ferroelectric orthorhombic HfO₂, pair made of a Mg-on-Hf substitution and a N-on-O substitution (Mg_Hf–N_O), charge +3, at a 3-fold site of O, C1 symmetry, atom: the defect's N, with 2 O, 1 Hf and 1 Mg as neighbours
functional: r2SCAN
highest single-atom vibrational wavenumber with all other atoms frozen: 1036 cm⁻¹
middle principal Einstein frequency of the atom with the rest of the lattice held fixed: 993 cm⁻¹
Einstein wavenumber along the softest principal axis (all other atoms fixed): 438 cm⁻¹

O/Ir(111) at θ = 1/4 ML, fcc hollow sites, (2×2), band of the bend of CH bonded to two C and Ir (mixed with the C-C stretch of CH bonded to two C and Ir; the 4th highest in wavenumber of 6 such; one mode per cell) at the reacting site after the step RuCp2 → Ru(C5H5)* + C5H5*, supercell cross-section 1.0 nm²
functional: r2SCAN+rVV10
remark: not checked against measurements; the product may have lower forms
surface-normal component of the infrared intensity per cell: 0.4 km/mol

α-Al₂O₃(0001), hydroxylated, 15.3 bridging OH groups/nm², reaction O-AlH2(NEtMe2)* + H2O → O-AlH(OH)(NEtMe2)* + H2 (co-reactant's ligand exchange; following O-H* + AlH3(NEtMe2) → O-AlH2(NEtMe2)* + H2; the grafted Al is bonded to one O and one OH of the surface), periodic surface cell, 1.37 nm²
functional: transition-state theory on HSE06-D3(BJ)//r2SCAN+rVV10
remark: r2SCAN+rVV10 missed its lab check on barriers; other bonds change too
log10 k (s⁻¹) for barrier crossing from the adsorbed state, 300 °C: 8.2
log10 k (s⁻¹) for barrier crossing from the adsorbed state, 400 °C: 8.9

clean (110) surface of molybdenum, band of the antisymmetric deformation of CH3 bonded to Al (mixed with the antisymmetric deformation of CH3 bonded to Al and Mo; 2 modes per cell) at the reacting site after the step AlMe3 → AlMe2* + Me*, supercell cross-section 1.1 nm²
functional: rev-vdW-DF2
remark: such values missed their lab check in r2SCAN+rVV10; the product may have lower forms
harmonic vibrational frequency (intensity-weighted average): 1387 cm⁻¹

a-InGaO (In:Ga = 2:1), In atom (neighbours O at 2.13, 2.16, 2.19, 2.22, 2.25 and 2.37 Å; nearest metal In at 3.26 Å; 2.53 Å from the defect) at interstitial H (charge +1; as a hydroxyl; nearest metals In at 2.5 Å, In at 2.7 Å, In at 2.7 Å, In at 2.8 Å and In at 2.9 Å)
functional: r2SCAN
remark: not checked against measurements; a learned potential made the glass; without the cell's charged background, about 0.2 eV higher per unit of positive charge; with the core hole its sign may differ
initial-state indium 1s core-electron binding energy minus its mean value in the film without defects: 0.50 eV
In 1s binding energy shift without final-state effects, relative to the same atom in the absence of the defect: 0.29 eV

clean (110) surface of tantalum, C atom (in C8H13Pt; bonded to H, 2 C and Pt, and to Ta of the surface) of reacted Pt(MeCp)Me3 (split into C8H13Pt (on Ta) and CH3 (on Ta)), adsorbate coverage of 0.81 per nm²
functional: r2SCAN ΔSCF on r2SCAN+rVV10 geometries
remark: its lab check passed, but had no case like this; other products may be lower
binding energy of the C 1s photoemission line (zero at the Fermi level, calibrated using one measured line): 284.31 eV

initially bare Cu(100), after adsorbing 11.8 S per nm², 1.01 nm² cell
functional: r2SCAN+rVV10
remark: a rebuilt layer, which a real surface needn't reach
broken back-bond count per simulation cell: 50

an O vacancy near the interface of orthorhombic HfO2(100) on amorphous Al2O3, 2.8 Å into the orthorhombic HfO2 from interface 2, at a site bonded to 4 Hf
functional: r2SCAN
remark: one site in one model; a metastable level in HSE06; a nearby site is lower; a lower state of another sort isn't counted; the same calculation in HSE06 missed its lab check
ε(+2/+1) − E_VBM (orthorhombic HfO₂): 2.99 eV

3R-MoS₂ (R3m, no. 160), Au-on-Mo substitution (Au_Mo)
functional: DD-RSH-CAM
remark: spin-orbit coupling matters here, and is left out; less sure for a partly filled d or f shell
(0/-) thermodynamic transition level above the valence band edge: 0.49 eV
(0/-) thermodynamic transition level below the conduction band edge: 0.84 eV

solid Co(C15H23Si2)2 (C15H23Si2 has SMILES C[Si](C)(C)c1cc([Si](C)(C)C)[c-]2ccccc12), molecular crystal, space group P21/c, Z = 4 in the primitive cell
functional: rev-vdW-DF2
density: 1.229 g/cm3
length of the unique-axis lattice vector: 21.286 Å

parallel bilayer of CdCl2 in AbC CaB stacking, site order: bottom to top, uppercase = anion
functional: r2SCAN+rVV10
remark: not checked against measurements
energy difference ΔE from the AbC AbC configuration: 57.71 meV per unit cell
d_int (distance between the layers' facing atomic planes): 3.643 Å

a-La₂O₃/a-SiO₂ interface with a nearby oxygen vacancy, 4.6 Å from interface 2 in a-SiO₂, coordinated by 2 Si
functional: HISS
remark: one site in one model; includes a wider rearrangement of the stack; not converged with the cell's size; the same calculation in HSE06 missed its lab check
effective correlation energy U for defect charge q = 0: 4.61 eV

In-Ga-Zn oxide (amorphous, 3:2:1 metal atomic ratio), In atom (bonded to 6 O; 3.70 Å from the defect) at an O vacancy (charge +2; the missing O was bonded to 1 In, 2 Ga and 1 Zn; nearest metals Zn at 2.4 Å, Ga at 2.5 Å, In at 2.8 Å, Ga at 2.9 Å and Ga at 3.5 Å)
functional: LAK on r2SCAN geometries
remark: such values missed their lab check, which had only other elements; a learned potential made the glass
indium-115 quadrupolar coupling C_Q: -64 MHz

Ga_Si near the a-SiO₂/a-InGaZnO₄ interface, 1.8 Å from interface 2 in a-SiO₂, coordinated by 4 O
functional: HSE06
remark: one site in one model; a metastable level; not converged with the cell's size; this method missed its lab check; includes rebonding
vertical charge transition level above the VBM of amorphous InGaZnO₄ (charge 0 → -1): 2.86 eV
relaxation energy after the vertical transition from charge 0 to -1: 2.04 eV
mass-weighted atomic displacement on charge capture or emission, ΔQ (0/-1): 9.2 amu^½ Å

quartz (SiO₂) (P3₂21, no. 154), P-on-O substitution (P_O), charge state +1, C1 symmetry
functional: RPBE at r2SCAN's lattice
remark: the ground state's spin is unsure
average distance between the defect P atom and 2 neighboring Si atoms: 2.216 Å

nitrogen vacancy with an added hydrogen atom near the interface of Al₂O₃ deposited on Al₀.₂₅Ga₀.₇₅N(0001), Ga-face Al₀.₂₅Ga₀.₇₅N(0001)/Al₂O₃, interface no. 1, 1.5 Å on the Al₀.₂₅Ga₀.₇₅N side
functional: r2SCAN
remark: one site in one model; the defect moves or rebonds away from this site; includes a wider rearrangement of the stack; an unsure charge correction; the passivant doesn't stay bonded at the defect; its depth differs with its charge; not checked against measurements
E_b(H) at constant q = +3 (vs. free H atom, E_b > 0 means bound): 0.46 eV
E_b(H) at constant q = +2 (vs. free H atom, E_b > 0 means bound): 2.03 eV
binding energy (BE) relative to gas-phase atomic H (E_F − E_VBM = 0 in Al₀.₂₅Ga₀.₇₅N, positive means bound): 2.70 eV
energy cost of removing the bound H as a free atom with E_F at mid-gap of Al₀.₂₅Ga₀.₇₅N: 1.26 eV